With r2SCAN, we obtain for SrLa2In2 (P4/mbm) a shear modulus of elasticity of 18.4 GPa, a modulus of elasticity in tension of 47.8 GPa, a Poisson ratio (ν) of 0.30, a theoretical density of 5.59 g cm⁻³, a bulk modulus under hydrostatic loading of 39.7 GPa and an A^U of 2.6.

Calculations on Ba₃Ga₂Sn₄ (C2/m) with r2SCAN yield a shear modulus of elasticity of 27.1 GPa, a modulus of elasticity in tension of 65.8 GPa, a Poisson ratio (ν) of 0.21, a theoretical density of 5.70 g cm⁻³, a bulk modulus under hydrostatic loading of 37.9 GPa and an A^U of 0.81.